1. CdC6O4Cl2·3H2O [C2/c], holes: HSE06 + spin-orbit coupling (remark: The holes are so heavy that they may hop rather than move in bands, which the calculation assumes) thermoelectric power (TEP) at 600 K with doping of 1e+18 per cubic centimetre 746 uV/K, thermoelectric power (TEP) at 600 K with doping of 1e+19 per cubic centimetre 548 uV/K, thermoelectric power (TEP) at 600 K with doping of 1e+20 per cubic centimetre 349 uV/K, thermoelectric power (TEP) at 600 K with doping of 1e+21 per cubic centimetre 148 uV/K
2. CoPdP [P4/nmm], electrons: HSE06 + spin-orbit coupling thermoelectric power (TEP) at 600 K with doping of 1e+18 per cubic centimetre -17 uV/K, thermoelectric power (TEP) at 600 K with doping of 1e+19 per cubic centimetre -17 uV/K, thermoelectric power (TEP) at 600 K with doping of 1e+20 per cubic centimetre -18 uV/K, thermoelectric power (TEP) at 600 K with doping of 1e+21 per cubic centimetre -23 uV/K
3. Zn4P6ON12 [No. 217], hole carriers: HSE06 + spin-orbit coupling thermoelectric power (TEP) at 600 K with doping of 1e+18 per cubic centimetre 797 uV/K, thermoelectric power (TEP) at 600 K with doping of 1e+19 per cubic centimetre 599 uV/K, thermoelectric power (TEP) at 600 K with doping of 1e+20 per cubic centimetre 401 uV/K, thermoelectric power (TEP) at 600 K with doping of 1e+21 per cubic centimetre 203 uV/K
4. ordered CuGaTe0.5S1.5 [No. 5], conduction electrons: HSE06 + spin-orbit coupling thermoelectric power (TEP) at 600 K with doping of 1e+18 per cubic centimetre -366 uV/K, thermoelectric power (TEP) at 600 K with doping of 1e+19 per cubic centimetre -182 uV/K, thermoelectric power (TEP) at 600 K with doping of 1e+20 per cubic centimetre -61 uV/K
5. PbV2O6 (lead metavanadate) [No. 12], conduction electrons: r2SCAN + spin-orbit coupling (remark: The electrons are so heavy that they may hop rather than move in bands, which the calculation assumes) thermoelectric power (TEP) at 600 K with doping of 1e+18 per cubic centimetre -844 uV/K, thermoelectric power (TEP) at 600 K with doping of 1e+19 per cubic centimetre -646 uV/K, thermoelectric power (TEP) at 600 K with doping of 1e+20 per cubic centimetre -447 uV/K, thermoelectric power (TEP) at 600 K with doping of 1e+21 per cubic centimetre -246 uV/K
6. CaBi2O4 [No. 74], hole carriers: HSE06 + spin-orbit coupling thermoelectric power (TEP) at 600 K with doping of 1e+18 per cubic centimetre 695 uV/K, thermoelectric power (TEP) at 600 K with doping of 1e+19 per cubic centimetre 497 uV/K, thermoelectric power (TEP) at 600 K with doping of 1e+20 per cubic centimetre 301 uV/K, thermoelectric power (TEP) at 600 K with doping of 1e+21 per cubic centimetre 118 uV/K
7. TaTe4 (tantalum tetratelluride) [No. 124], hole carriers: HSE06 + spin-orbit coupling thermoelectric power (TEP) at 600 K with doping of 1e+18 per cubic centimetre -8 uV/K, thermoelectric power (TEP) at 600 K with doping of 1e+19 per cubic centimetre -8 uV/K, thermoelectric power (TEP) at 600 K with doping of 1e+20 per cubic centimetre -8 uV/K, thermoelectric power (TEP) at 600 K with doping of 1e+21 per cubic centimetre -9 uV/K
8. GaTaF6 [No. 225], conduction electrons: r2SCAN + spin-orbit coupling (remark: The electrons are so heavy that they may hop rather than move in bands, which the calculation assumes) thermoelectric power (TEP) at 600 K with doping of 1e+18 per cubic centimetre -824 uV/K, thermoelectric power (TEP) at 600 K with doping of 1e+19 per cubic centimetre -626 uV/K, thermoelectric power (TEP) at 600 K with doping of 1e+20 per cubic centimetre -427 uV/K, thermoelectric power (TEP) at 600 K with doping of 1e+21 per cubic centimetre -226 uV/K
9. Ca2Bi2Se5 [No. 164], conduction electrons: r2SCAN + spin-orbit coupling (remark: The undoped crystal's own electrons and holes change the coefficient by 10 μV/K or more up to 10¹⁸ per cm³ at 600 K and up to 10¹⁹ at 900 K, and the second set's often at heavier doping and lower temperature too. Those values hang on the gap, and on giving electrons and holes the same relaxation time. r2SCAN usually makes a gap too narrow. HSE06 gives these bands a gap of 0.72 eV) thermoelectric power (TEP) at 600 K with doping of 1e+18 per cubic centimetre -438 uV/K, thermoelectric power (TEP) at 600 K with doping of 1e+19 per cubic centimetre -265 uV/K, thermoelectric power (TEP) at 600 K with doping of 1e+20 per cubic centimetre -123 uV/K
10. TaS3 (tantalum trisulfide) [No. 11], conduction electrons: r2SCAN + spin-orbit coupling (remark: The undoped crystal's own electrons and holes change the coefficient by 10 μV/K or more up to 10¹⁹ per cm³ at 300 K, up to 10²⁰ at 600 K and up to 10²⁰ at 900 K, and the second set's often at heavier doping and lower temperature too. Those values hang on the gap, and on giving electrons and holes the same relaxation time. r2SCAN usually makes a gap too narrow. HSE06 gives these bands a gap of 0.49 eV) thermoelectric power (TEP) at 600 K with doping of 1e+18 per cubic centimetre -10 uV/K, thermoelectric power (TEP) at 600 K with doping of 1e+19 per cubic centimetre -46 uV/K, thermoelectric power (TEP) at 600 K with doping of 1e+20 per cubic centimetre -150 uV/K, thermoelectric power (TEP) at 600 K with doping of 1e+21 per cubic centimetre -27 uV/K
11. NbIrSn [No. 216], conduction electrons: HSE06 + spin-orbit coupling thermoelectric power (TEP) at 600 K with doping of 1e+18 per cubic centimetre -532 uV/K, thermoelectric power (TEP) at 600 K with doping of 1e+19 per cubic centimetre -336 uV/K, thermoelectric power (TEP) at 600 K with doping of 1e+20 per cubic centimetre -157 uV/K, thermoelectric power (TEP) at 600 K with doping of 1e+21 per cubic centimetre -59 uV/K
12. HgBeS2 [No. 122], hole carriers: r2SCAN + spin-orbit coupling thermoelectric power (TEP) at 600 K with doping of 1e+18 per cubic centimetre 686 uV/K, thermoelectric power (TEP) at 600 K with doping of 1e+19 per cubic centimetre 489 uV/K, thermoelectric power (TEP) at 600 K with doping of 1e+20 per cubic centimetre 300 uV/K, thermoelectric power (TEP) at 600 K with doping of 1e+21 per cubic centimetre 144 uV/K
13. CuPt-ordered InAs0.5P0.5 [No. 160], conduction electrons: HSE06 + spin-orbit coupling thermoelectric power (TEP) at 600 K with doping of 1e+18 per cubic centimetre -229 uV/K, thermoelectric power (TEP) at 600 K with doping of 1e+19 per cubic centimetre -87 uV/K
14. AgPb2Br5 [No. 15], hole carriers: HSE06 + spin-orbit coupling thermoelectric power (TEP) at 600 K with doping of 1e+18 per cubic centimetre 613 uV/K, thermoelectric power (TEP) at 600 K with doping of 1e+19 per cubic centimetre 415 uV/K, thermoelectric power (TEP) at 600 K with doping of 1e+20 per cubic centimetre 218 uV/K, thermoelectric power (TEP) at 600 K with doping of 1e+21 per cubic centimetre 55 uV/K
15. ZnC4N2H4I2 [No. 11], hole carriers: r2SCAN + spin-orbit coupling thermoelectric power (TEP) at 600 K with doping of 1e+18 per cubic centimetre 746 uV/K, thermoelectric power (TEP) at 600 K with doping of 1e+19 per cubic centimetre 548 uV/K, thermoelectric power (TEP) at 600 K with doping of 1e+20 per cubic centimetre 349 uV/K, thermoelectric power (TEP) at 600 K with doping of 1e+21 per cubic centimetre 148 uV/K
16. Ca3Si2P4 [P21/c], electrons: r2SCAN + spin-orbit coupling (remark: The undoped crystal's own electrons and holes change the coefficient by 10 μV/K or more up to 10¹⁸ per cm³ at 900 K, and the second set's often at heavier doping and lower temperature too. Those values hang on the gap, and on giving electrons and holes the same relaxation time. r2SCAN usually makes a gap too narrow. HSE06 gives these bands a gap of 1.52 eV) thermoelectric power (TEP) at 600 K with doping of 1e+18 per cubic centimetre -620 uV/K, thermoelectric power (TEP) at 600 K with doping of 1e+19 per cubic centimetre -422 uV/K, thermoelectric power (TEP) at 600 K with doping of 1e+20 per cubic centimetre -228 uV/K, thermoelectric power (TEP) at 600 K with doping of 1e+21 per cubic centimetre -72 uV/K
17. CaNb2O6 (calcium metaniobate) [No. 12], hole carriers: r2SCAN + spin-orbit coupling thermoelectric power (TEP) at 600 K with doping of 1e+18 per cubic centimetre 777 uV/K, thermoelectric power (TEP) at 600 K with doping of 1e+19 per cubic centimetre 579 uV/K, thermoelectric power (TEP) at 600 K with doping of 1e+20 per cubic centimetre 383 uV/K, thermoelectric power (TEP) at 600 K with doping of 1e+21 per cubic centimetre 205 uV/K
18. C18H6Mg3O12 [No. 148], conduction electrons: r2SCAN + spin-orbit coupling thermoelectric power (TEP) at 600 K with doping of 1e+18 per cubic centimetre -780 uV/K, thermoelectric power (TEP) at 600 K with doping of 1e+19 per cubic centimetre -581 uV/K, thermoelectric power (TEP) at 600 K with doping of 1e+20 per cubic centimetre -382 uV/K, thermoelectric power (TEP) at 600 K with doping of 1e+21 per cubic centimetre -180 uV/K
19. MgAl2Cl8 (magnesium tetrachloroaluminate) [No. 15], hole carriers: r2SCAN + spin-orbit coupling (remark: The holes are so heavy that they may hop rather than move in bands, which the calculation assumes) thermoelectric power (TEP) at 600 K with doping of 1e+18 per cubic centimetre 810 uV/K, thermoelectric power (TEP) at 600 K with doping of 1e+19 per cubic centimetre 612 uV/K, thermoelectric power (TEP) at 600 K with doping of 1e+20 per cubic centimetre 414 uV/K, thermoelectric power (TEP) at 600 K with doping of 1e+21 per cubic centimetre 215 uV/K
20. orthorhombic SrSnO3 [Pnma], electrons: r2SCAN + spin-orbit coupling thermoelectric power (TEP) at 600 K with doping of 1e+18 per cubic centimetre -453 uV/K, thermoelectric power (TEP) at 600 K with doping of 1e+19 per cubic centimetre -259 uV/K, thermoelectric power (TEP) at 600 K with doping of 1e+20 per cubic centimetre -97 uV/K
21. Ge3Se2S [No. 12], conduction electrons: HSE06 + spin-orbit coupling thermoelectric power (TEP) at 600 K with doping of 1e+18 per cubic centimetre 4 uV/K, thermoelectric power (TEP) at 600 K with doping of 1e+19 per cubic centimetre -276 uV/K, thermoelectric power (TEP) at 600 K with doping of 1e+20 per cubic centimetre -163 uV/K, thermoelectric power (TEP) at 600 K with doping of 1e+21 per cubic centimetre -61 uV/K
22. ZnSnF6 [R-3], holes: r2SCAN + spin-orbit coupling thermoelectric power (TEP) at 600 K with doping of 1e+18 per cubic centimetre 842 uV/K, thermoelectric power (TEP) at 600 K with doping of 1e+19 per cubic centimetre 644 uV/K, thermoelectric power (TEP) at 600 K with doping of 1e+20 per cubic centimetre 445 uV/K, thermoelectric power (TEP) at 600 K with doping of 1e+21 per cubic centimetre 245 uV/K
23. AgSeF5 [Cc], holes: HSE06 + spin-orbit coupling (remark: The holes are so heavy that they may hop rather than move in bands, which the calculation assumes) thermoelectric power (TEP) at 600 K with doping of 1e+18 per cubic centimetre 827 uV/K, thermoelectric power (TEP) at 600 K with doping of 1e+19 per cubic centimetre 628 uV/K, thermoelectric power (TEP) at 600 K with doping of 1e+20 per cubic centimetre 430 uV/K, thermoelectric power (TEP) at 600 K with doping of 1e+21 per cubic centimetre 229 uV/K
24. Ruddlesden-Popper Sr2HfO4 [No. 139], conduction electrons: HSE06 + spin-orbit coupling thermoelectric power (TEP) at 600 K with doping of 1e+18 per cubic centimetre -582 uV/K, thermoelectric power (TEP) at 600 K with doping of 1e+19 per cubic centimetre -384 uV/K, thermoelectric power (TEP) at 600 K with doping of 1e+20 per cubic centimetre -191 uV/K, thermoelectric power (TEP) at 600 K with doping of 1e+21 per cubic centimetre -47 uV/K
25. CdGaON [No. 29], conduction electrons: r2SCAN + spin-orbit coupling (remark: The undoped crystal's own electrons and holes change the coefficient by 10 μV/K or more up to 10¹⁸ per cm³ at 900 K, and the second set's often at heavier doping and lower temperature too. Those values hang on the gap, and on giving electrons and holes the same relaxation time. r2SCAN usually makes a gap too narrow. HSE06 gives these bands a gap of 1.64 eV) thermoelectric power (TEP) at 600 K with doping of 1e+18 per cubic centimetre -346 uV/K, thermoelectric power (TEP) at 600 K with doping of 1e+19 per cubic centimetre -165 uV/K, thermoelectric power (TEP) at 600 K with doping of 1e+20 per cubic centimetre -55 uV/K
26. SrLaGa3O7 [No. 35], hole carriers: r2SCAN + spin-orbit coupling thermoelectric power (TEP) at 600 K with doping of 1e+18 per cubic centimetre 740 uV/K, thermoelectric power (TEP) at 600 K with doping of 1e+19 per cubic centimetre 542 uV/K, thermoelectric power (TEP) at 600 K with doping of 1e+20 per cubic centimetre 346 uV/K, thermoelectric power (TEP) at 600 K with doping of 1e+21 per cubic centimetre 162 uV/K
27. cubic perovskite barium stannate, hole carriers: r2SCAN + spin-orbit coupling thermoelectric power (TEP) at 600 K with doping of 1e+18 per cubic centimetre 809 uV/K, thermoelectric power (TEP) at 600 K with doping of 1e+19 per cubic centimetre 611 uV/K, thermoelectric power (TEP) at 600 K with doping of 1e+20 per cubic centimetre 413 uV/K, thermoelectric power (TEP) at 600 K with doping of 1e+21 per cubic centimetre 218 uV/K
28. Ta2Rh2InSb [I-42d], electrons: r2SCAN + spin-orbit coupling (remark: The undoped crystal's own electrons and holes change the coefficient by 10 μV/K or more up to 10¹⁸ per cm³ at 900 K, and the second set's often at heavier doping and lower temperature too. Those values hang on the gap, and on giving electrons and holes the same relaxation time. HSE06 gives these bands a gap of 1.21 eV) thermoelectric power (TEP) at 600 K with doping of 1e+18 per cubic centimetre -568 uV/K, thermoelectric power (TEP) at 600 K with doping of 1e+19 per cubic centimetre -372 uV/K, thermoelectric power (TEP) at 600 K with doping of 1e+20 per cubic centimetre -190 uV/K, thermoelectric power (TEP) at 600 K with doping of 1e+21 per cubic centimetre -62 uV/K
29. AuInS [No. 14], hole carriers: HSE06 + spin-orbit coupling thermoelectric power (TEP) at 600 K with doping of 1e+18 per cubic centimetre 633 uV/K, thermoelectric power (TEP) at 600 K with doping of 1e+19 per cubic centimetre 436 uV/K, thermoelectric power (TEP) at 600 K with doping of 1e+20 per cubic centimetre 250 uV/K, thermoelectric power (TEP) at 600 K with doping of 1e+21 per cubic centimetre 100 uV/K
30. 2H-MoSe2 [P63/mmc], electrons: HSE06 + spin-orbit coupling thermoelectric power (TEP) at 600 K with doping of 1e+18 per cubic centimetre -726 uV/K, thermoelectric power (TEP) at 600 K with doping of 1e+19 per cubic centimetre -528 uV/K, thermoelectric power (TEP) at 600 K with doping of 1e+20 per cubic centimetre -332 uV/K, thermoelectric power (TEP) at 600 K with doping of 1e+21 per cubic centimetre -149 uV/K
31. SrRh2(SeO3)4 [P2/m], holes: r2SCAN + spin-orbit coupling thermoelectric power (TEP) at 600 K with doping of 1e+18 per cubic centimetre 746 uV/K, thermoelectric power (TEP) at 600 K with doping of 1e+19 per cubic centimetre 548 uV/K, thermoelectric power (TEP) at 600 K with doping of 1e+20 per cubic centimetre 349 uV/K, thermoelectric power (TEP) at 600 K with doping of 1e+21 per cubic centimetre 148 uV/K
32. CuInSnS4 [Imma], electrons: HSE06 + spin-orbit coupling thermoelectric power (TEP) at 600 K with doping of 1e+18 per cubic centimetre -528 uV/K, thermoelectric power (TEP) at 600 K with doping of 1e+19 per cubic centimetre -332 uV/K, thermoelectric power (TEP) at 600 K with doping of 1e+20 per cubic centimetre -153 uV/K, thermoelectric power (TEP) at 600 K with doping of 1e+21 per cubic centimetre -43 uV/K